First-principles data

According to r2SCAN meta-GGA, CuCd2TeO6 [C2/m] has a volume of 12 Å³/atom.
According to r2SCAN+rVV10, GeS3Tl2 [P-1] has an electron density of states mass of 0.86 m_e, an effective density of conduction states at 300 K of 2e+19 per cm³, a distance to the next conduction band of 0.86 eV, a hole mass of 0.84 m_e, a hole density of states mass of 1.6 m_e and an effective density of valence states at 300 K of 5e+19 per cm³.